P2SiSn (No. 122) | vdW-DF | lowest optical phonon frequency at Γ (imaginary shown as negative) 63.41 cm⁻¹
Hg2La3 (No. 139) | r2SCAN | lowest optical phonon frequency at Γ (imaginary shown as negative) 28.90 cm⁻¹
Al3NbRh2 (No. 123), biaxial ε_∥ = +2%, (001) plane | r2SCAN | lowest optical phonon frequency at Γ (imaginary shown as negative) 112.2 cm⁻¹
Ge2Si3Sn3 (No. 156), pressure: 2 GPa | r2SCAN | lowest optical phonon frequency at Γ (imaginary shown as negative) 34.38 cm⁻¹
Pt2ZnZr (No. 123) | r2SCAN | lowest optical phonon frequency at Γ (imaginary shown as negative) 49.82 cm⁻¹
FeGaMn2 (No. 123) | BEEF-vdW (remark: doubtful) | lowest optical phonon frequency at Γ (imaginary shown as negative) 139.1 cm⁻¹
BaCuSb2Sr (No. 36) | r2SCAN | lowest optical phonon frequency at Γ (imaginary shown as negative) 45.76 cm⁻¹
α-PbO2-type O2Sn (No. 60), +2.4% equibiaxial strain in (001), other strain components zero | r2SCAN | lowest optical phonon frequency at Γ (imaginary shown as negative) 140.9 cm⁻¹ | average high-frequency dielectric constant 4.436 | orientationally averaged refractive index in the long-wavelength limit 2.106 [experiment: unstrained O2Sn (rutile, P42/mnm): electronic permittivity = 3.9; unstrained O2Sn (tetragonal, P42/mnm): refractive index = 1.997 (293 K)]
3R β-CCuNS (No. 160) | PBEsol | lowest optical phonon frequency at Γ (imaginary shown as negative) 128.9 cm⁻¹ | average high-frequency dielectric constant 5.052 | orientationally averaged refractive index in the long-wavelength limit 2.248 | birefringence Δn (n_e − n_o) 0.579
Ca2S3Sc (No. 164), in the Ca2YS3 lattice | r2SCAN | lowest optical phonon frequency at Γ (imaginary shown as negative) 122.0 cm⁻¹
Ag2RuSc3 (No. 123), +1% axial strain in the [001] direction | PET-OMat-S (machine-learned potential) | lowest optical phonon frequency at Γ (imaginary shown as negative) 73.14 cm⁻¹
NTi2 (No. 164), strained +2.4% in shear between [11-20] and [1-100] | r2SCAN | lowest optical phonon frequency at Γ (imaginary shown as negative) 196.6 cm⁻¹